Rh2O3(II)-type In2O3 / PBEsol (remark: doubtful: it includes the strain energy of another functional's geometry) / heat of formation -1.63 eV/atom; vs experiment: In2O3 (Ia-3): formation enthalpy = -930.9 kJ/mol, or -1.93 eV/atom (298 K)
MgZnHg2Te4 (I-4) / PBE (remark: doubtful: it includes the strain energy of another functional's geometry) / heat of formation -0.39 eV/atom
Si5Ge2CSn2 (Imm2) / PBE (remark: doubtful: it includes the strain energy of another functional's geometry) / heat of formation 0.32 eV/atom
NaLiNb2O6 (R3) / r2SCAN (remark: doubtful: it includes the strain energy of another functional's geometry) / heat of formation -2.77 eV/atom
TiZrNTe2 (R3m), sheet, 1 layer / optB88-vdW (remark: doubtful: it includes the strain energy of another functional's geometry) / heat of formation -1.09 eV/atom
Mo4W2C3Si3 (P321) / SevenNet-0 (machine-learned potential) / heat of formation -0.24 eV/atom
Fe3Co2Pt (P4/mmm) / SevenNet-0 (machine-learned potential) / heat of formation -0.09 eV/atom
Cd3SeS2 (Imm2) / r²SCAN+D3(BJ) (remark: doubtful: it includes the strain energy of another functional's geometry) / heat of formation -0.81 eV/atom
Mg2LuB6 (Cmmm) / PBEsol / heat of formation -0.35 eV/atom
SnGeSe4 (C2/m) / PBE+D3(BJ) / heat of formation -0.26 eV/atom
Ta3Ge4Si2 (C2) / SevenNet-l3i5 (machine-learned potential) / heat of formation -0.30 eV/atom
B1 HfN / PBEsol / heat of formation -1.98 eV/atom; vs experiment: formation enthalpy = -369 kJ/mol (cubic, 298 K)
WMo3S8 (Cm) / PET-OMat-S+D3(BJ) (machine-learned potential) / heat of formation -1.00 eV/atom
TiNbN2 (Pmm2) / PET-OMat-S (machine-learned potential) / heat of formation -1.32 eV/atom
Ga2Al2As3Sb (R3m) / PBE+D3(BJ) (remark: doubtful: it includes the strain energy of another functional's geometry) / heat of formation -0.29 eV/atom
WGeSi (Cm) / LDA (remark: doubtful: it includes the strain energy of another functional's geometry) / heat of formation -0.20 eV/atom